DFT results

crystal  space group  system  method  remark  result
tetragonal Pt₆CrNb  P4/mmm, No. 123  neutral missing niobium atom (VNb), 32-atom cell  PBEsol+DMFT  -  largest persistent d-electron local moment in the paramagnet 3.942 μB; largest instantaneous d-electron local moment 4.096 μB
Sc3AsTe3  P21/m  (010) surface, 9.9 Å film  MS-PBEl  -  E_vac − E_VBM 5.11 eV
tetragonal Al₁₃Mn₄Si₄  I4̄m2, No. 119  copper on the manganese site (CuMn), 1 in 8  DFT-r2SCAN  doubtful  avg. dopant–NN distance (6 neighbors) 2.432 Å
orthorhombic In₃Au₄MgSr₂  C222, No. 21  cadmium on the gold site (CdAu) (site 1 of 3), 1 in 12  DFT-PBEsol  -  average DOS within approximately ±0.4 eV of the Fermi level 0.480 states/eV per atom
orthorhombic PbCdRbCs  Ama2, No. 40  -  DFT-r2SCAN  -  me* 0.54 m₀
Y2Rh3Ge  R-3m  La substituting for Y, 1 in 8  rMS-RPBEl  doubtful: it includes the strain energy of another functional's geometry  energy of substitution 0.27 eV
TaZrSi  -  (001)-cut slab, about 7 Å thick (on the ordered crystal's own axes), with Hf for the outermost Zr  DFT (LDA)  -  workfunction 3.70 eV
rock-salt tin monoselenide  -  molybdenum on the tin site (MoSn), 1 in 16  PBE0-1/3  -  total magnetization of the cell 4 μB; maximum local spin moment 2.523 μB
tetragonal BiMgRb  P4/nmm, No. 129  (100)-oriented surface, 4.9 Å film  HISS  -  computed direct gap Eg,dir 1.379 eV
tetragonal ordered Sn₀.₅Ge₀.₅  P4̄m2, No. 115  arsenic on the germanium site (AsGe) (next to 2 Ge and 2 Sn), 1 in 16  MACE-MPA-0 (machine-learned potential)  -  energy of substitution 0.00 eV
In4Ga3P6As  R3m  Sb substituting for P (site 1 of 6), 1 in 18  DFT-HSE06  doubtful: it includes the strain energy of another functional's geometry  energy of substitution 0.30 eV
orthorhombic Nb₂MgS₄  Pnnm, No. 58  (001)-oriented surface, 6.7 Å film  PET-MAD-S 1.6+D3(BJ) (machine-learned potential)  -  surface energy per unit area 1.77 J/m2
orthorhombic ZrSi₃O₈  Cmmm, No. 65  neutral missing silicon atom (VSi) (site 2 of 2), 24-atom cell  SCAN+rVV10  -  total magnetization of the cell 4 μB; maximum local spin moment 0.654 μB
Be2Si2As3P  C2  -  DFT (LDA)  -  harmonic average of the effective mass of holes over crystal directions 0.251 m₀
orthorhombic Cd₄BeTe₅  Imm2, No. 44  (100)-oriented surface, 8.9 Å film  mBEEF  -  electron affinity χ 3.73 eV
tetragonal Sc₂La₂Ge₂N  I4/mmm, No. 139  (100)-oriented surface, 8.7 Å film  DFT-r2SCAN  -  average DOS within approximately ±0.2 eV of the Fermi level 0.568 states/eV per atom